First-principles data

Task: estimate the r²SCAN result for In4Al4NAs7 (R3m) (at p = 3 GPa).
Answer: lattice constant a 4.016 Å, lattice constant c 78.75 Å, density 5.007 g/cm³, mean distance to the nearest neighbour 2.380 Å, shortest distance from As to its first shell of neighbours 2.405 Å and longest distance from As to its first shell of neighbours 2.611 Å